tetragonal Mo₂VSi₂ in P4/mbm, (001) in-plane biaxial strain of +2.4% by DFT-LDA → electronic DOS in a window of about ±0.2 eV centered on the Fermi energy 0.879 states/eV per atom
tetragonal Eu₂Zn₇Al in P-4m2 by PBEsol+SOC (remark: doubtful) → electronic DOS in a window of about ±0.2 eV centered on the Fermi energy 1.303 states/eV per atom
Ti2Sn in P63/mmc, +1.2% biaxial strain in the (10-10) plane by DFT (PBEsol) → electronic DOS in a window of about ±0.2 eV centered on the Fermi energy 0.640 states/eV per atom, strain-induced change in total energy 3.649 meV/atom, mean in-plane stress σ_∥ (positive = tensile) 2.686 GPa
tetragonal RhPdNi₂Ge₂ in P4mm, +0.75% [100] uniaxial strain by OFR2 → electronic DOS in a window of about ±0.2 eV centered on the Fermi energy 0.404 states/eV per atom
tetragonal Y₂CoNi₄Ge₃ in P-4m2 by DFT (PBEsol) → electronic DOS in a window of about ±0.2 eV centered on the Fermi energy 0.863 states/eV per atom, spin polarization ratio near the Fermi energy -26.45 %, largest single-site spin moment (m_max) 1.566 μ_B
cubic LaCu₅ in F-43m by r2SCAN meta-GGA → electronic DOS in a window of about ±0.2 eV centered on the Fermi energy 0.481 states/eV per atom, G_H 26.77 GPa, Young's modulus E in the Hill approximation 74.13 GPa, elastic stiffness coefficient c11 147.4 GPa, elastic stiffness coefficient c12 86.82 GPa, elastic stiffness coefficient c44 24.66 GPa
cubic barium nickel trioxide, in the unit cell of SrNiO₃ by MN15-L → electronic DOS in a window of about ±0.2 eV centered on the Fermi energy 0.748 states/eV per atom, largest single-site spin moment (m_max) 0.978 μ_B
UAl3 in Pm-3m, +2.25% uniaxial strain along [001] by TM (remark: not the ground state) → electronic DOS in a window of about ±0.2 eV centered on the Fermi energy 0.969 states/eV per atom, spin polarization ratio near the Fermi energy 52.01 %, largest single-site spin moment (m_max) 2.081 μ_B, strain-induced change in total energy 3.398 meV/atom, σ_uniaxial (tensile > 0) 2.802 GPa
tetragonal Ag₉Cu in P4/m, (100) in-plane biaxial strain of +3% by HSE06 hybrid DFT → electronic DOS in a window of about ±0.2 eV centered on the Fermi energy 0.216 states/eV per atom
orthorhombic Zr₄N₃O in Cmmm by r2SCAN meta-GGA → electronic DOS in a window of about ±0.2 eV centered on the Fermi energy 0.347 states/eV per atom
tetragonal AgAl₂S₄ in P-42m, +1.5% (001) biaxial strain, out-of-plane dimension fixed by N12 → electronic DOS in a window of about ±0.2 eV centered on the Fermi energy 0.689 states/eV per atom, strain-induced change in total energy 2.841 meV/atom, mean in-plane stress σ_∥ (positive = tensile) 1.593 GPa
simple cubic elemental silicon by optB88-vdW → electronic DOS in a window of about ±0.2 eV centered on the Fermi energy 0.454 states/eV per atom, mean magnitude of the group velocity on the Fermi surface 12.89 10⁵ m/s